{"compound": "ordered MoS1.5Se0.5", "space_group": "Pm", "system": "2D sheet, number of layers: 1", "method": "r2SCAN+D3(BJ)", "remark": "doubtful", "electron affinity [eV]": 4.03}
{"compound": "ordered Ba0.5Sr0.5Hf0.75Zr0.25O3", "space_group": "P4mm", "method": "DFT-PBE", "remark": "doubtful: it includes the strain energy of another functional's geometry", "formation energy [eV/atom]": -3.51}
{"compound": "PbSn4SeTe4", "space_group": "Fmm2", "system": "Bi_Te defect (site 2 of 4), 1 of 12 replaced", "method": "revPBE", "remark": "doubtful", "net spin moment of the cell [μB]": 0.347, "largest spin moment on one atom [μB]": 0.099}
{"compound": "HfO2(001)", "space_group": "Pbca", "system": "15.1-Å-thick slab", "method": "HSE06@PBE", "ionization potential [eV]": 8.36}
{"compound": "PtPdSi", "space_group": "F-43m", "system": "Si_i^{0} defect, 24-atom cell, chemical potentials of the pure elements", "method": "PET-OMat-S (machine-learned potential)", "formation energy [eV]": 1.54}
{"compound": "tohdite (HAl5O8)", "system": "V_O^{0} defect (site 2 of 4), 28-atom cell, chemical potentials of the pure elements", "method": "DFT-PBEsol", "remark": "doubtful: it includes the strain energy of another functional's geometry", "formation energy [eV]": 6.63}
{"compound": "Bi3SbTe6", "space_group": "Pm", "system": "sheet, 3 layers", "method": "r2SCAN+rVV10", "remark": "doubtful", "ionization potential [eV]": 5.19}
{"compound": "ordered Al0.5Ga0.5B5N5As", "space_group": "P1", "method": "DFT (LDA)", "remark": "doubtful: it includes the strain energy of another functional's geometry", "energy of mixing from AlB5N5As and GaB5N5As in the Cm structure [meV/atom]": -4.468}